Within GGA-PBEsol, the (11-20) surface of In2CS (R3m) (7.6 Å film) is found to have an average distance from each atom to its closest neighbor of 2.231 Å, a slab thickness between the outermost nuclei of 6.020 Å and a minimum distance between any two atoms of 2.100 Å.
Within GGA-PBEsol, a (0001) film of Si3N4 (about 7 Å thick, with Sb for the outermost N) is found to have an average distance from each atom to its closest neighbor of 1.796 Å, a distance between the outermost atomic planes of 8.563 Å and a substituent–host nearest-neighbor distance in the film of 2.912 Å.
Within GGA-PBEsol, the (11-20) facet of Ta$_2$W$_2$CN$_3$ (P3m1) (film thickness 7.3 Å) is found to have an average distance from each atom to its closest neighbor of 2.104 Å, a slab thickness between the outermost nuclei of 5.746 Å and a minimum distance between any two atoms of 2.023 Å.
The (010) facet of orthorhombic silver indium sulfide (film thickness 16.3 Å) was studied in r2SCAN meta-GGA, where its average distance from each atom to its closest neighbor equals 2.470 Å, its slab thickness between the outermost nuclei equals 15.37 Å and its minimum distance between any two atoms equals 2.349 Å.
Within GGA-PBEsol, the (100) facet of FeB-type titanium monosilicide (Pnma) (film thickness 9.7 Å) is found to have an average distance from each atom to its closest neighbor of 2.442 Å, a slab thickness between the outermost nuclei of 8.072 Å and a minimum distance between any two atoms of 2.368 Å.
Within GGA-PBEsol, the (11-20) facet of In$_3$PAs$_2$ (P3m1) (film thickness 8.5 Å) is found to have an average distance from each atom to its closest neighbor of 2.570 Å, a slab thickness between the outermost nuclei of 7.057 Å and a minimum distance between any two atoms of 2.515 Å.
Within GGA-PBEsol, the (100) facet of FeB-type hafnium monosilicide (film thickness 3.4 Å) is found to have an average distance from each atom to its closest neighbor of 2.526 Å, a slab thickness between the outermost nuclei of 1.929 Å and a minimum distance between any two atoms of 2.459 Å.
Within r2SCAN meta-GGA, the (10-10) surface of NiAs-type MgTe (P63/mmc) (18.1 Å film) is found to have an average distance from each atom to its closest neighbor of 2.938 Å, a slab thickness between the outermost nuclei of 17.11 Å and a minimum distance between any two atoms of 2.891 Å.
Within DFT-LDA, the (11-20) surface of HfWN2 (P-6m2) (8.7 Å film) is found to have an average distance from each atom to its closest neighbor of 2.097 Å, a slab thickness between the outermost nuclei of 7.413 Å and a minimum distance between any two atoms of 1.985 Å.
The (11-20) facet of Pb$_4$SnSe$_4$Te (R3m) (film thickness 6.5 Å) was studied in GGA-PBEsol, where its average distance from each atom to its closest neighbor equals 2.772 Å, its slab thickness between the outermost nuclei equals 4.442 Å and its minimum distance between any two atoms equals 2.554 Å.
Within r2SCAN meta-GGA, the (11-20) surface of CsCd4As3 (R-3m) (4.5 Å film) is found to have an average distance from each atom to its closest neighbor of 2.731 Å, a slab thickness between the outermost nuclei of 3.839 Å and a minimum distance between any two atoms of 2.543 Å.
A 2D slab of BiSbSe$_2$Te (R3m) (layer count 2) was studied in PBE+D3(BJ), where its average distance from each atom to its closest neighbor equals 2.903 Å, its distance between the outermost atomic planes equals 16.87 Å and its mean layer spacing equals 9.642 Å.
Within GGA-PBEsol, the (100) facet of Zn$_6$SeTe$_5$ (C2) (film thickness 12.7 Å) is found to have an average distance from each atom to its closest neighbor of 2.534 Å, a slab thickness between the outermost nuclei of 11.03 Å and a minimum distance between any two atoms of 2.399 Å.
The (001) facet of Ni$_2$Cu$_3$ intermetallic (C2/m) (film thickness 8.0 Å) was studied in GGA-PBE, where its average distance from each atom to its closest neighbor equals 2.450 Å, its slab thickness between the outermost nuclei equals 6.948 Å and its minimum distance between any two atoms equals 2.411 Å.
Within GGA-PBEsol, the (10-11) surface of 1T-NiTe2 (P-3m1) (11.1 Å film) is found to have an average distance from each atom to its closest neighbor of 2.514 Å, a slab thickness between the outermost nuclei of 8.785 Å and a minimum distance between any two atoms of 2.488 Å.
Within GGA-PBE, the (001) facet of titanium nitride (film thickness 8.5 Å) is found to have an average distance from each atom to its closest neighbor of 2.052 Å, a slab thickness between the outermost nuclei of 6.461 Å and a minimum distance between any two atoms of 1.980 Å.
A thin film exposing the (11-20) face of lithium thiogallate (slab thickness of about 8 Å, indexed in the ordered cell, S atoms nearest the surface replaced with Se) was studied in GGA-PBEsol, where its average distance from each atom to its closest neighbor equals 2.262 Å, its distance between the outermost atomic planes equals 6.897 Å and its substituent–host nearest-neighbor distance in the film equals 2.237 Å.
Within DFT-LDA, the (11-20) surface of Sn2CGe (R3m) (3.9 Å film) is found to have an average distance from each atom to its closest neighbor of 2.190 Å, a slab thickness between the outermost nuclei of 3.217 Å and a minimum distance between any two atoms of 2.040 Å.
A 2D slab of LuTlPI (R3m) (1 monolayer) was studied in rev-vdW-DF2, where its average distance from each atom to its closest neighbor equals 2.861 Å, its distance between the outermost atomic planes equals 5.199 Å and its cell parameter a equals 4.050 Å.
Within GGA-PBEsol, the (11-20) surface of Ni2SbAs (P-6m2) (5.6 Å film) is found to have an average distance from each atom to its closest neighbor of 2.393 Å, a slab thickness between the outermost nuclei of 4.082 Å and a minimum distance between any two atoms of 2.330 Å.
The (110) facet of ordered Mg$_{0.8}$Zn$_{0.2}$O (C2/m) (film thickness 5.6 Å) was studied in GGA-PBEsol, where its average distance from each atom to its closest neighbor equals 1.932 Å, its slab thickness between the outermost nuclei equals 5.093 Å and its minimum distance between any two atoms equals 1.866 Å.
The (001) surface of Sr2PdO3 (Immm) (6.4 Å film) was studied in r2SCAN meta-GGA, where its average distance from each atom to its closest neighbor equals 2.214 Å, its slab thickness between the outermost nuclei equals 4.116 Å and its minimum distance between any two atoms equals 2.003 Å.
Within PBE+D3(BJ), a 2D slab of TiSnS$_2$Se$_2$ (C2/m) (1 monolayer) is found to have an average distance from each atom to its closest neighbor of 2.526 Å, a distance between the outermost atomic planes of 3.287 Å, a cell parameter a of 3.521 Å and a b of 6.431 Å.
The (100) facet of yttrium scandium nitride YSc$_4$N$_5$ (C2/m) (film thickness 13.9 Å) was studied in GGA-PBEsol, where its average distance from each atom to its closest neighbor equals 2.143 Å, its slab thickness between the outermost nuclei equals 12.50 Å and its minimum distance between any two atoms equals 2.007 Å.
Within rev-vdW-DF2, a 2D slab of iron selenide (P4/nmm) (layer count 4) (remark: doubtful) is found to have an average distance from each atom to its closest neighbor of 2.300 Å, a distance between the outermost atomic planes of 19.33 Å and a mean layer spacing of 5.504 Å.
Within r2SCAN+D3(BJ), a 2D slab of 3R-tantalum disulfide (R3m) (layer count 2) is found to have an average distance from each atom to its closest neighbor of 2.468 Å, a distance between the outermost atomic planes of 9.229 Å and a mean layer spacing of 6.123 Å.
The (11-20) facet of TiNbCN (R3m) (film thickness 6.1 Å) was studied in GGA-PBEsol, where its average distance from each atom to its closest neighbor equals 2.039 Å, its slab thickness between the outermost nuclei equals 4.650 Å and its minimum distance between any two atoms equals 1.957 Å.
Within GGA-PBE, the (110) facet of niobium phosphide (I4$_1$md) (film thickness 8.3 Å) is found to have an average distance from each atom to its closest neighbor of 2.480 Å, a slab thickness between the outermost nuclei of 7.224 Å and a minimum distance between any two atoms of 2.394 Å.
A thin film exposing the (101) face of Th$_2$Cu intermetallic (approximately 9 Å thick, with Au on the outermost Cu sites) was studied in GGA-PBEsol, where its average distance from each atom to its closest neighbor equals 2.945 Å, its distance between the outermost atomic planes equals 7.241 Å and its substituent–host nearest-neighbor distance in the film equals 2.957 Å.
Within GGA-PBE, the (101) surface of tetragonal YBa2Cu3O6 (P4/mmm) (7.4 Å film) is found to have an average distance from each atom to its closest neighbor of 2.012 Å, a slab thickness between the outermost nuclei of 7.285 Å and a minimum distance between any two atoms of 1.745 Å.
Within GGA-PBEsol, the (001) surface of pyrite-type NiS2 (Pa-3) (8.3 Å film) is found to have an average distance from each atom to its closest neighbor of 2.148 Å, a slab thickness between the outermost nuclei of 6.836 Å and a minimum distance between any two atoms of 2.082 Å.
Within PBE+D3(BJ), a sheet of In2SeS (P3m1) (3 layers) is found to have an average distance from each atom to its closest neighbor of 2.593 Å, a distance between the outermost atomic planes of 21.59 Å and a mean layer spacing of 8.162 Å.